Calculated properties

| Crystal | Space group | Method | Remark | Energy of formation [eV per atom] |
|---|---|---|---|---|
| TaNbSe8 | P422 | PET-OMAD-S (machine-learned potential) | - | -0.57 |
| Ga3Te2S | C2/m | LDA | doubtful: it includes the strain energy of another functional's geometry | -0.41 |